Calculated properties

We ran LAK on r²SCAN geometries on a Ga atom (bonded to 4 O; 3.15 Å from the defect) at interstitial H (charge -1; as H on metal; nearest metals Zn at 1.7 Å, Zn at 1.8 Å, Ga at 3.1 Å, Zn at 3.1 Å and Ga at 3.2 Å) in In-Ga-Zn oxide (amorphous, 3:2:1 metal atomic ratio) (remark: such values missed their lab check; a learned potential made the glass; usually not the lowest form at this charge) and found that its ⁷¹Ga quadrupole coupling C_Q (eQV_zz/h) is 10.5 MHz.

We ran r2SCAN on an O atom (bonded to 3 In and 1 Zn; 2.89 Å from the defect) at an O vacancy holding two H (charge 0; as two H on metals; the missing O was bonded to 2 In and 2 Zn; nearest metals Zn at 2.0 Å, In at 2.1 Å, Zn at 2.5 Å, In at 2.7 Å and In at 3.4 Å) in amorphous In-Zn oxide (In:Zn = 1:1) (remark: such values missed their lab check; a learned potential made the glass; the structure isn't a minimum in HSE06; the sign means little, as η is near 1) and found that its oxygen-17 quadrupolar coupling C_Q is -2.07 MHz and its asymmetry parameter η of the electric field gradient tensor is 0.94.

We ran ωB97M-V/SMD//B3LYP-D4 on the aqueous cleavage of the Ge-N bond of GeF3-NHGe(OH)3 (a cluster model of the oxidised surface of a nitride of Ge) by HF2⁻ (3 further explicit waters, etchant at 1 mol/L, associative path) (remark: this method missed its lab check; in ωB97M-V/SMD it lies below a neighboring minimum, so is no barrier from that side) and found that its TS2 free energy vs. free reactants (3 H transfers, 25 °C) is -23.5 kJ/mol.

We ran RPBE//rev-vdW-DF2 on the splitting of adsorbed N2 into 2 adsorbed nitrogen atoms on the rhodium (211) surface carrying 9.4 NH species per square nanometer (1.07 nm² surface supercell) (remark: the barrier may be too high, as the path starts above the reactants' lowest state; the layer rearranges into a higher form than its reference, and a lower one may exist) and found that its saddle-point energy with respect to the gaseous reactant is 3.47 eV and its ΔE_TS relative to the clean surface (gas-phase reference for both) is 2.24 eV.

We ran PBEsol on HSE06 geometries on P_N–Li_Ga in α-GaN (charge +1, spin 1/2, about C1 symmetry, nucleus: Ga with 3 N at 1.92 to 1.95 Å and 1 P at 2.33 Å, 2.33 Å from the atom with the most spin, mean of 2 alike) (remark: this charge is never the stable one; the isotropic part lacks core polarization) and found that its Fermi contact term for ⁶⁹Ga is 17.4 MHz and its ⁶⁹Ga anisotropic hyperfine parameter b (A∥ = a + 2b) is 10.2 MHz.

When the band of the antisymmetric stretch of H bonded to B and Ge (one mode per cell) at the reacting site after the step B2H6(g) → BH3* + BH3(g) (at two bonded surface atoms (bare Ge and bare Ge)) on Ge(110) with adsorbed H covering the rest of the surface (1.4 nm² supercell) is calculated with PBEsol (remark: the product may have lower forms), the harmonic frequency is 1272 cm⁻¹.

When an orthorhombic (Pca2_1) ZrO2(001) ferroelectric capacitor with Ti-terminated TiN(111) electrodes at zero bias (8 cation planes thick, rock-salt TiN strained to fit the film, abrupt single-domain model, polarization counted from cubic fluorite, with 1 O removed for each outermost cation at its top interface, polarized toward the top interface) is calculated with PBEsol with a finer k-mesh on r²SCAN+rVV10 geometries (remark: not checked against measurements; the film became distorted at an interface; includes any change in the interface's reconstruction), the ΔE vs. stoichiometric interface (ref. O2, 0 K, no correction) is 5.22 eV per O removed.

We ran binary-encounter-Bethe (BEB) theory on G0W0 levels//ωB97X-D3(BJ) on gaseous c-C3F6 (name: hexafluorocyclopropane) (remark: not checked against measurements) and found that its 200 eV total electron ionisation (EI) cross-section is 10.4 Å², its 500 eV total electron ionisation (EI) cross-section is 6.97 Å² and its 1000 eV total electron ionisation (EI) cross-section is 4.46 Å².

We ran r²SCAN+rVV10 on the reaction Si-Si + HCl → Si-Cl + H-Si of one molecule with one Si-Si bond in amorphous SiO_x (x = 1.75) in a supercell of composition Si40O70 (at one 2.38 Å bond picked as typical, with the attacked Si bonded to 3 O and 1 Si, and the leaving Si to 3 O and 1 Si at angles of 107°, 108° and 118° to the bond, before the molecule comes) (remark: the glass is a bond-switching model) and found that its q_Bader(attacked Si) is 2.44 e and its q_Bader(leaving Si) is 2.54 e.

When WF6(ads) → WF5(ads) + F(ads) on WSi2(112) (tetragonal, Si termination, W precoverage 18.5 nm⁻²) (1.24 nm² surface supercell) is calculated with RPBE//rev-vdW-DF2 (remark: the layer is metastable; only an estimate, as no saddle converged; it binds differently on the clean surface; the clean surface's value is doubtful), the ΔE_TS relative to the clean surface (gas-phase reference for both) is -3.13 eV.

We ran r²SCAN+rVV10 with HSE06 band edges on the Cl_i defect in GeAsSe in Pnna, orthorhombic (under the most favourable growth conditions for the dopant, Δμ_Cl = -1.36 eV relative to the elemental phase) (remark: a lower state may be missing; not converged with the cell's size; not checked against measurements) and found that its defect formation energy of the -2 charge state for E_F at the valence band edge is 5.74 eV.

When the recoil ejection of SiF(OH) from the surface of α-quartz SiO2(0001) + 3.5 HF nm⁻² (added to the bare, siloxane-closed surface) (SiF(OH) recoiling as a unit along the outward normal, bound to the surface by 2 Si–O bonds, its Si initially 2.08 Å below the uppermost atom, 1.44 nm² supercell at 0 K) is calculated with RPBE on r²SCAN geometries (remark: not checked against measurements), the frozen-geometry removal energy E_rem of neutral SiF(OH) is 9.74 eV.